Relaxed structures from a DFT study of these cases:
- an O vacancy with added 2 F near the interface of amorphous SiO2 on β-Ga2O3(-201)
- an O vacancy near the interface of amorphous SiO2 on β-Ga2O3(-201)

They can include metastable forms and reference structures, such as a clean host or a free molecule. Learned potentials proposed many of the starting structures, and made any amorphous part.

A periodic cell (F2Ga60O155Si33, charge +2), relaxed in r2SCAN:
250
Lattice="10.5862 0 0 0.3246 10.5813 0 0 0 27.0751" pbc="T T T"
Ga 8.004 0.603 0.335
Ga 4.099 6.829 0.38
Ga 10.296 2.902 0.573
Ga 1.78 4.777 0.676
O 9.772 1.14 0.835
O 5.837 7.176 0.919
O 8.061 9.411 0.874
O 3.519 5.167 0.95
O 9 6.578 1.05
O 2.051 0.393 1.214
O 1.423 3.072 1.176
O 10.777 8.918 1.238
Ga 6.385 8.857 1.252
O 6.94 1.665 1.365
O 3.022 8.024 1.362
O 5.131 10.126 1.44
O 4.124 2.402 1.483
O 9.092 3.882 1.513
O 6.311 4.494 1.469
O 0.837 6.013 1.639
Ga 0.153 0.098 2.249
Ga 4.565 4.113 2.249
Ga 9.052 8.462 2.231
Ga 5.338 1.197 2.3
Ga 7.487 3.239 2.263
Ga 6.624 6.144 2.336
Ga 2.458 2.09 2.413
Ga 1.457 7.579 2.413
Ga 3.53 9.624 2.362
Ga 9.717 5.471 2.509
O 7.231 8.006 2.953
O 9.54 10.056 3.237
O 0.802 1.513 3.328
O 1.73 9.334 3.298
O 3.525 0.754 3.415
O 5.799 2.887 3.415
O 3.022 3.647 3.439
O 7.985 5.312 3.416
O 5.119 5.681 3.396
O 10.083 7.303 3.385
O 6.379 0.11 3.583
O 8.544 2.286 3.608
O 4.559 8.553 3.617
O 0.155 4.384 3.689
O 2.337 6.531 3.735
Ga 8.052 0.605 4.128
Ga 10.24 2.692 4.168
Ga 1.861 4.821 4.204
Ga 4.055 6.898 4.219
Ga 6.219 9.048 4.21
Ga 5.612 3.097 5.23
Ga 9.962 7.339 5.247
Ga 1.563 9.443 5.183
Ga 3.436 0.951 5.264
Ga 7.797 5.238 5.26
O 5.117 1.423 5.828
O 7.301 3.564 5.815
O 9.487 5.668 5.849
O 1.06 7.785 5.813
O 3.239 9.855 5.805
O 8.749 8.535 5.931
O 0.072 0.05 5.964
O 7.908 0.729 6
O 2.268 2.153 6.019
O 10.101 2.821 6.029
O 4.448 4.275 6.02
O 6.6 6.441 5.958
O 6.04 9.187 6.029
O 1.688 4.932 6.058
O 3.863 7.053 6.058
Ga 0.715 1.569 7.025
Ga 8.324 2.47 7.025
Ga 5.069 5.818 7.034
Ga 2.098 6.685 7.041
Ga 7.227 7.946 7.033
Ga 9.416 10.051 6.979
Ga 6.128 0.37 7.067
Ga 2.898 3.682 7.051
Ga 10.52 4.562 7.063
Ga 4.257 8.816 7.064
O 9.523 1.217 8.032
O 3.292 5.425 8.048
O 5.475 7.574 8.031
O 7.65 9.69 8.025
O 6.796 1.889 8.11
O 1.115 3.316 8.087
O 8.964 3.966 8.105
O 0.561 6.095 8.098
O 2.716 8.21 8.083
O 4.885 10.365 8.065
O 6.113 4.747 8.237
O 8.273 6.852 8.224
O 10.439 8.963 8.2
O 1.719 0.499 8.277
O 3.926 2.62 8.295
Ga 7.794 5.182 8.822
Ga 9.957 7.296 8.788
Ga 1.534 9.403 8.813
Ga 3.402 0.953 8.902
Ga 5.607 3.086 8.858
Ga 9.402 1.297 9.869
Ga 0.969 3.424 9.95
Ga 3.137 5.529 9.888
Ga 5.298 7.704 9.883
Ga 7.49 9.8 9.886
O 4.829 6.004 10.369
O 7.014 8.098 10.369
O 9.21 10.205 10.367
O 0.461 1.766 10.524
O 2.648 3.875 10.514
O 4.207 8.957 10.615
O 6.016 0.348 10.735
O 3.195 1.129 10.731
O 5.581 3.245 10.712
O 7.683 5.254 10.678
O 2.067 6.762 10.74
O 9.834 7.332 10.653
O 1.345 9.424 10.663
O 10.363 4.603 10.776
O 8.373 2.248 11.147
Ga 0.482 6.194 11.598
Ga 7.974 7.039 11.594
Ga 10.253 9.165 11.62
Ga 5.75 4.955 11.662
Ga 2.708 8.394 11.658
Ga 6.49 1.847 11.805
Ga 8.841 4.139 11.832
Ga 1.496 0.745 11.856
Ga 3.57 2.836 11.921
Ga 4.739 10.446 11.875
O 8.655 8.656 12.45
O 10.418 0.174 12.63
O 6.339 6.483 12.56
O 2.981 10.044 12.613
O 4.822 1.614 12.654
F 7.125 3.722 12.651
O 4.155 4.504 12.682
O 0.725 7.833 12.816
Ga 9.149 1.42 12.903
O 1.978 2.318 12.857
O 1.353 5.122 12.883
O 8.913 5.904 12.922
O 3.665 7.376 12.949
O 5.718 9.375 13.156
O 7.49 0.785 13.283
O 9.718 3.12 13.255
Ga 2.994 5.771 13.317
Ga 7.493 9.542 13.523
Ga 0.877 3.517 13.711
Ga 5.408 7.626 13.727
Si 8.403 6.492 14.431
F 5.745 3.591 14.453
Si 0.603 7.776 14.465
O 7.392 7.806 14.482
O 1.75 6.692 14.966
O 9.804 7.116 15.004
O 0.869 9.276 14.989
O 7.72 5.23 15.23
O 0.976 4.098 15.417
O 4.824 7.176 15.385
Si 6.779 3.937 15.591
O 9.299 0.417 15.655
O 7.651 2.581 15.79
Si 1.576 5.438 16.063
Si 0.53 10.412 16.106
O 1.23 1.104 16.245
O 3.161 5.211 16.334
Si 8.146 1.221 16.524
O 3.371 2.753 16.718
O 5.691 4.23 16.754
Si 4.86 7.924 16.791
O 6.898 0.263 16.923
O 3.887 9.253 16.871
Si 4.109 4.138 17.111
O 6.394 8.392 17.137
O 0.659 5.97 17.259
Si 2.127 1.924 17.358
O 0.556 9.585 17.479
O 8.948 1.625 17.857
O 4.296 7.058 18.05
Si 6.756 9.7 18.016
O 2.926 0.899 18.293
O 1.244 2.864 18.34
O 8.186 4.124 18.268
Si 3.791 9.977 18.337
O 4.117 4.534 18.691
Si 10.65 6.254 18.741
O 9.035 6.448 18.816
O 5.359 10.031 18.831
Si 8.498 2.696 18.969
O 6.391 6.003 19.029
Si 0.98 9.168 18.986
O 7.993 9.446 19.033
Si 4.777 5.968 19.134
Si 7.862 5.41 19.224
O 2.587 9.299 19.215
O 0.694 7.618 19.28
O 7.081 2.229 19.605
O 0.518 5.026 19.672
Si 0.647 3.421 19.755
O 10.533 10.061 19.882
O 9.755 2.784 19.98
Si 8.973 9.759 20.293
O 4.257 6.31 20.616
O 7.939 4.884 20.75
O 1.543 3.089 21.038
O 8.009 0.406 21.118
Si 6.878 1.55 21.068
O 5.378 0.96 21.195
O 9.08 8.514 21.327
O 3.235 10.353 21.752
Si 7.241 4.319 22.1
Si 4.362 5.7 22.115
Si 4.119 0.814 22.197
O 7.219 2.698 22.159
O 5.698 4.791 22.197
Si 2.343 3.366 22.413
O 3.522 2.279 22.469
O 3.033 4.827 22.455
O 0.864 8.806 22.576
Si 9.806 8.629 22.773
Si 2.132 9.803 22.863
O 4.507 6.931 23.152
O 8.163 4.896 23.284
O 1.159 0.581 23.426
O 9.214 9.971 23.487
O 4.732 0.297 23.606
O 9.337 7.309 23.592
O 1.336 3.152 23.701
O 3.071 9.198 24.033
Si 8.262 6.231 24.18
Si 0.791 1.792 24.394
O 6.77 6.783 24.374
Si 5.226 7.178 24.592
O 9.785 1.648 24.664
Si 4.379 9.917 24.695
Si 8.925 0.251 24.845
O 5.378 8.732 25.093
O 7.603 0.69 25.639
O 8.731 5.791 25.647
O 4.301 6.472 25.699
O 1.433 1.569 25.899
O 9.923 9.76 25.895
O 3.648 0.188 26.019
O 0.253 7.273 26.279
O 1.804 9.459 26.315
Si 2.167 0.307 26.638
O 0.176 4.654 26.678
Si 0.378 8.83 26.655
Si 9.835 6.07 26.759

A periodic cell (F2Ga60O155Si33, charge +2), relaxed in r2SCAN:
250
Lattice="10.5862 0 0 0.3246 10.5813 0 0 0 27.0751" pbc="T T T"
Ga 8 0.597 0.327
Ga 4.098 6.822 0.385
Ga 10.292 2.899 0.566
Ga 1.777 4.772 0.671
O 9.766 1.137 0.831
O 5.836 7.17 0.923
O 8.058 9.405 0.866
O 3.514 5.162 0.952
O 8.998 6.582 1.05
O 2.046 0.394 1.206
O 1.417 3.069 1.174
Ga 6.382 8.853 1.246
O 10.778 8.917 1.232
O 6.934 1.66 1.354
O 3.016 8.019 1.357
O 5.125 10.121 1.427
O 4.12 2.396 1.478
O 9.085 3.88 1.502
O 6.308 4.489 1.466
O 0.83 6.008 1.63
Ga 0.147 0.093 2.243
Ga 4.562 4.106 2.246
Ga 9.049 8.452 2.22
Ga 5.334 1.189 2.29
Ga 7.484 3.23 2.254
Ga 6.623 6.138 2.336
Ga 2.453 2.083 2.408
Ga 1.451 7.573 2.407
Ga 3.525 9.619 2.354
Ga 9.712 5.464 2.504
O 7.231 8 2.95
O 9.536 10.045 3.229
O 0.798 1.505 3.323
O 1.726 9.327 3.293
O 3.518 0.743 3.407
O 5.796 2.878 3.407
O 3.018 3.636 3.436
O 7.984 5.306 3.415
O 5.115 5.674 3.392
O 10.082 7.296 3.379
O 6.376 0.103 3.572
O 8.54 2.276 3.598
O 4.556 8.549 3.608
O 0.147 4.374 3.682
O 2.332 6.523 3.727
Ga 8.049 0.594 4.122
Ga 10.235 2.681 4.165
Ga 1.853 4.814 4.189
Ga 4.048 6.895 4.205
Ga 6.217 9.042 4.202
Ga 5.614 3.078 5.223
Ga 9.954 7.332 5.239
Ga 1.554 9.435 5.174
Ga 3.426 0.934 5.255
Ga 7.8 5.221 5.259
O 5.108 1.405 5.815
O 7.301 3.548 5.811
O 9.488 5.66 5.849
O 1.052 7.777 5.806
O 3.23 9.839 5.805
O 8.742 8.522 5.928
O 0.065 0.038 5.96
O 7.906 0.71 5.991
O 2.254 2.131 6.011
O 10.093 2.806 6.025
O 4.447 4.26 6.005
O 1.677 4.919 6.044
O 6.601 6.427 5.952
O 3.858 7.046 6.045
O 6.035 9.174 6.022
Ga 0.7 1.551 7.032
Ga 8.325 2.449 7.028
Ga 2.89 3.66 7.021
Ga 5.071 5.806 7.014
Ga 2.088 6.676 7.013
Ga 7.224 7.931 7.031
Ga 9.412 10.04 6.982
Ga 6.122 0.349 7.051
Ga 10.516 4.548 7.058
Ga 4.248 8.8 7.059
O 9.52 1.197 8.042
O 3.285 5.414 8.004
O 5.465 7.563 8.02
O 7.646 9.669 8.018
O 6.781 1.867 8.075
O 1.104 3.3 8.077
O 8.96 3.961 8.094
O 0.577 6.076 8.117
O 2.71 8.175 8.1
O 4.88 10.347 8.061
O 6.102 4.737 8.233
O 8.27 6.831 8.225
O 10.437 8.938 8.188
O 1.716 0.475 8.276
O 3.915 2.611 8.272
Ga 5.606 3.062 8.829
Ga 7.786 5.161 8.824
Ga 9.954 7.276 8.787
Ga 1.527 9.384 8.818
Ga 3.397 0.945 8.885
Ga 3.113 5.509 9.814
Ga 9.385 1.286 9.902
Ga 0.943 3.411 9.94
Ga 5.258 7.711 9.87
Ga 7.499 9.759 9.879
O 9.221 10.171 10.345
O 4.785 6.011 10.354
O 6.987 8.064 10.353
O 0.468 1.742 10.514
O 2.618 3.878 10.487
O 9.817 7.311 10.649
O 4.168 8.954 10.623
O 3.219 1.145 10.715
O 5.561 3.208 10.676
O 7.66 5.222 10.687
O 1.32 9.345 10.662
O 6.041 0.299 10.751
O 10.336 4.561 10.809
O 8.267 2.326 10.935
O 2.12 6.606 10.975
Ga 5.786 4.926 11.587
Ga 7.938 7.004 11.587
Ga 10.234 9.179 11.638
Ga 0.317 6.179 11.713
Ga 2.68 8.458 11.725
Ga 6.57 1.817 11.768
Ga 3.629 2.792 11.839
Ga 8.833 3.96 11.782
Ga 1.47 0.807 11.895
Ga 4.731 10.454 11.865
O 8.606 8.654 12.414
O 4.178 4.466 12.549
O 10.404 0.183 12.647
O 4.886 1.602 12.635
O 6.314 6.444 12.554
O 2.959 10.111 12.62
F 7.149 3.652 12.668
Ga 2.952 5.765 12.711
O 2.013 2.367 12.843
O 0.687 7.888 12.848
O 8.948 5.936 12.921
O 1.261 5.174 12.979
O 3.608 7.4 13.011
O 5.653 9.346 13.142
O 7.516 0.755 13.304
O 9.744 3.021 13.291
Ga 9.244 1.271 13.514
Ga 7.419 9.528 13.473
Ga 0.907 3.532 13.746
Ga 5.361 7.58 13.722
F 5.689 3.837 14.427
Si 8.406 6.557 14.412
O 7.342 7.828 14.445
Si 0.579 7.867 14.504
O 9.742 7.263 15.011
O 0.824 9.405 14.976
O 1.67 6.847 15.1
O 7.75 5.305 15.24
O 1.028 4.134 15.441
O 4.884 7.174 15.432
O 9.346 0.681 15.509
Si 6.735 4.077 15.575
O 7.553 2.668 15.735
Si 1.553 5.527 16.066
Si 0.572 10.554 16.077
O 1.265 1.238 16.188
Si 8.111 1.356 16.486
O 3.118 5.348 16.452
O 3.408 2.876 16.702
O 5.688 4.362 16.768
Si 4.884 7.967 16.813
O 3.908 9.296 16.84
O 6.964 0.292 16.875
Si 4.106 4.268 17.139
O 6.42 8.444 17.14
Si 2.162 2.047 17.327
O 0.543 5.924 17.256
O 0.488 9.787 17.468
O 8.961 1.746 17.781
Si 6.778 9.76 18
O 4.323 7.149 18.104
O 2.953 0.981 18.215
O 1.277 2.954 18.334
O 8.153 4.192 18.288
Si 3.801 10.057 18.286
O 4.148 4.605 18.733
Si 10.632 6.304 18.737
O 5.373 10.128 18.78
O 9.025 6.507 18.887
Si 0.966 9.267 18.945
Si 8.51 2.762 18.959
O 8.002 9.519 19.031
O 6.394 6.087 19.11
Si 4.779 6.045 19.186
O 0.695 7.705 19.157
O 2.572 9.403 19.15
Si 7.854 5.466 19.271
O 7.12 2.222 19.593
O 0.538 5.11 19.706
Si 0.67 3.501 19.75
O 9.782 2.841 19.945
O 10.53 10.114 19.893
Si 8.975 9.793 20.306
O 4.228 6.373 20.659
O 7.944 4.893 20.777
O 1.554 3.136 21.033
Si 6.877 1.566 21.065
O 8.002 0.418 21.154
O 5.371 0.986 21.176
O 9.093 8.527 21.312
O 3.236 10.366 21.741
Si 7.225 4.335 22.118
Si 4.35 5.732 22.143
Si 4.12 0.828 22.188
O 7.196 2.715 22.156
O 5.686 4.821 22.198
Si 2.343 3.384 22.42
O 3.516 2.289 22.471
O 3.032 4.846 22.485
O 0.872 8.81 22.565
Si 9.816 8.626 22.764
Si 2.135 9.814 22.854
O 4.506 6.957 23.18
O 8.14 4.896 23.313
O 1.154 0.589 23.415
O 9.216 9.958 23.486
O 4.741 0.299 23.589
O 9.351 7.297 23.57
O 1.325 3.158 23.698
O 3.074 9.215 24.025
Si 8.264 6.245 24.184
Si 0.778 1.797 24.385
O 6.785 6.832 24.373
O 9.772 1.648 24.646
Si 5.238 7.2 24.613
Si 4.379 9.937 24.691
Si 8.922 0.245 24.839
O 5.365 8.752 25.123
O 7.598 0.679 25.631
O 8.732 5.811 25.652
O 4.328 6.462 25.71
O 1.41 1.574 25.895
O 9.93 9.763 25.891
O 3.638 0.225 26
O 0.26 7.274 26.277
O 1.811 9.462 26.308
Si 2.161 0.318 26.63
Si 0.385 8.832 26.649
O 0.174 4.653 26.671
Si 9.84 6.074 26.763

A periodic cell (F2Ga60O155Si33), relaxed in r2SCAN:
250
Lattice="10.5862 0 0 0.3246 10.5813 0 0 0 27.0751" pbc="T T T"
Ga 8 0.59 0.349
Ga 4.1 6.814 0.397
Ga 10.285 2.898 0.601
Ga 1.78 4.762 0.691
O 9.774 1.127 0.828
O 5.837 7.173 0.922
O 8.061 9.393 0.867
O 3.514 5.155 0.951
O 9 6.586 1.06
O 2.042 0.376 1.219
O 1.417 3.056 1.176
O 10.779 8.913 1.239
Ga 6.386 8.848 1.28
O 6.942 1.647 1.367
O 6.311 4.483 1.442
O 3.019 8.015 1.373
O 5.125 10.111 1.442
O 4.114 2.38 1.457
O 9.083 3.884 1.518
O 0.829 6.006 1.633
Ga 4.585 4.069 2.227
Ga 9.051 8.444 2.228
Ga 0.157 0.09 2.257
Ga 5.322 1.204 2.284
Ga 7.464 3.235 2.251
Ga 6.611 6.106 2.322
Ga 2.485 2.09 2.411
Ga 1.46 7.559 2.423
Ga 3.531 9.614 2.379
Ga 9.711 5.462 2.515
O 7.232 7.997 2.955
O 9.534 10.047 3.228
O 0.804 1.506 3.324
O 1.722 9.317 3.306
O 3.509 0.723 3.426
O 5.803 2.863 3.415
O 3.019 3.639 3.439
O 7.989 5.32 3.425
O 5.115 5.667 3.392
O 10.088 7.295 3.39
O 6.371 0.094 3.575
O 8.545 2.278 3.6
O 4.559 8.538 3.625
O 0.151 4.375 3.693
O 2.335 6.518 3.743
Ga 8.04 0.603 4.113
Ga 10.237 2.679 4.162
Ga 1.865 4.803 4.197
Ga 4.058 6.875 4.213
Ga 6.221 9.036 4.213
Ga 5.613 3.074 5.215
Ga 9.958 7.319 5.249
Ga 1.56 9.422 5.187
Ga 3.436 0.921 5.266
Ga 7.799 5.22 5.261
O 5.114 1.401 5.829
O 7.301 3.548 5.818
O 1.052 7.767 5.819
O 3.232 9.828 5.82
O 9.489 5.649 5.861
O 8.743 8.513 5.929
O 0.069 0.031 5.964
O 7.911 0.706 5.99
O 2.264 2.122 6.022
O 10.101 2.801 6.027
O 4.454 4.252 6.018
O 6.605 6.426 5.959
O 6.038 9.169 6.032
O 1.681 4.909 6.054
O 3.863 7.035 6.054
Ga 0.713 1.543 7.033
Ga 8.328 2.446 7.014
Ga 2.905 3.65 7.029
Ga 5.076 5.796 7.018
Ga 2.095 6.664 7.02
Ga 7.224 7.928 7.041
Ga 9.412 10.03 6.977
Ga 6.122 0.345 7.063
Ga 10.524 4.538 7.067
Ga 4.252 8.793 7.074
O 9.523 1.197 8.033
O 3.29 5.402 8.015
O 5.471 7.555 8.029
O 7.651 9.666 8.022
O 6.803 1.86 8.09
O 1.109 3.291 8.087
O 8.965 3.944 8.109
O 0.579 6.07 8.12
O 2.715 8.162 8.101
O 4.88 10.345 8.066
O 6.116 4.73 8.23
O 8.281 6.824 8.218
O 10.443 8.935 8.185
O 1.719 0.465 8.279
O 3.925 2.601 8.286
Ga 5.615 3.057 8.827
Ga 7.794 5.161 8.824
Ga 9.96 7.275 8.789
Ga 1.536 9.371 8.82
Ga 3.4 0.935 8.912
Ga 3.134 5.49 9.828
Ga 9.406 1.269 9.876
Ga 5.266 7.705 9.886
Ga 7.494 9.767 9.892
Ga 0.95 3.407 9.954
O 4.808 5.992 10.347
O 7.002 8.059 10.341
O 9.221 10.174 10.342
O 0.465 1.741 10.52
O 2.626 3.865 10.5
O 9.834 7.304 10.649
O 4.188 8.947 10.631
O 6.023 0.305 10.736
O 3.184 1.148 10.722
O 5.638 3.204 10.669
O 7.676 5.227 10.684
O 1.334 9.314 10.658
O 10.343 4.577 10.795
O 2.147 6.598 10.971
O 8.383 2.215 11.164
Ga 5.791 4.922 11.601
Ga 7.928 7.03 11.611
Ga 10.244 9.147 11.624
Ga 0.375 6.182 11.687
Ga 2.716 8.455 11.738
Ga 6.483 1.8 11.803
Ga 1.51 0.76 11.892
Ga 3.601 2.761 11.879
Ga 8.838 4.094 11.851
Ga 4.714 10.444 11.919
O 8.625 8.649 12.416
O 10.413 0.166 12.607
O 4.187 4.443 12.554
O 6.315 6.444 12.557
O 4.843 1.591 12.671
F 7.134 3.688 12.668
O 2.963 10.076 12.659
Ga 2.971 5.751 12.751
Ga 9.145 1.398 12.928
O 1.984 2.345 12.858
O 8.923 5.906 12.925
O 0.685 7.847 12.851
O 1.279 5.148 12.973
O 3.633 7.38 13.008
O 5.69 9.333 13.156
O 7.491 0.751 13.299
O 9.731 3.095 13.284
Ga 7.462 9.508 13.51
Ga 0.895 3.514 13.766
Ga 5.378 7.577 13.759
F 5.692 3.706 14.446
Si 8.381 6.518 14.431
Si 0.571 7.82 14.509
O 7.355 7.804 14.471
O 9.747 7.178 15.016
O 0.803 9.35 14.984
O 1.673 6.804 15.104
O 7.713 5.254 15.238
O 4.84 7.175 15.441
O 0.993 4.114 15.459
Si 6.728 3.999 15.593
O 9.273 0.494 15.663
O 7.574 2.623 15.796
Si 1.545 5.496 16.083
Si 0.505 10.479 16.105
O 1.206 1.173 16.234
Si 8.107 1.279 16.526
O 3.096 5.293 16.487
O 3.371 2.804 16.735
O 5.657 4.298 16.769
Si 4.855 7.943 16.819
O 3.881 9.275 16.888
O 6.878 0.307 16.951
Si 4.076 4.201 17.149
O 6.385 8.428 17.177
O 0.546 5.919 17.281
Si 2.117 1.979 17.352
O 0.547 9.662 17.485
O 8.921 1.689 17.852
Si 6.732 9.743 18.039
O 4.301 7.106 18.109
O 2.884 0.927 18.279
O 8.157 4.171 18.307
Si 3.769 10.015 18.339
O 1.239 2.912 18.354
O 4.141 4.552 18.746
Si 10.622 6.274 18.761
O 5.336 10.09 18.847
O 9.013 6.488 18.898
Si 8.484 2.738 18.985
Si 0.977 9.202 18.979
O 6.381 6.051 19.105
O 7.971 9.493 19.06
Si 4.765 6.001 19.176
O 0.686 7.649 19.247
O 2.577 9.325 19.226
Si 7.844 5.445 19.28
O 7.079 2.252 19.637
O 0.506 5.068 19.724
Si 0.64 3.46 19.765
O 10.526 10.08 19.894
O 9.749 2.816 19.988
Si 8.97 9.781 20.307
O 4.232 6.332 20.658
O 7.929 4.889 20.795
O 8.02 0.426 21.148
Si 6.881 1.562 21.094
O 1.531 3.109 21.051
O 5.385 0.963 21.215
O 9.077 8.527 21.333
O 3.24 10.353 21.757
Si 7.226 4.324 22.14
Si 4.35 5.713 22.148
Si 4.117 0.819 22.205
O 7.205 2.703 22.195
O 5.682 4.795 22.226
Si 2.335 3.372 22.424
O 3.516 2.285 22.461
O 3.024 4.832 22.487
O 0.865 8.803 22.582
Si 9.805 8.628 22.78
Si 2.133 9.804 22.866
O 4.5 6.943 23.175
O 8.152 4.888 23.326
O 1.152 0.586 23.409
O 9.213 9.966 23.495
O 4.723 0.314 23.618
O 9.335 7.301 23.587
O 1.333 3.147 23.712
O 3.071 9.208 24.038
Si 8.258 6.236 24.206
Si 0.792 1.783 24.401
O 6.769 6.792 24.38
Si 5.225 7.184 24.614
O 9.786 1.639 24.666
Si 4.381 9.921 24.706
Si 8.929 0.241 24.858
O 5.389 8.744 25.089
O 7.607 0.677 25.646
O 8.739 5.809 25.667
O 4.3 6.483 25.713
O 1.444 1.551 25.892
O 9.938 9.745 25.889
O 3.653 0.185 26.03
O 0.264 7.267 26.283
O 1.813 9.45 26.314
Si 2.174 0.297 26.652
O 0.176 4.647 26.681
Si 0.389 8.821 26.663
Si 9.847 6.067 26.783
